[DFT (PBE)] barium strontium titanium oxide (BaSrTi₂O₆) (Fm3̄m): cell volume per atom = 12.7 Å3/atom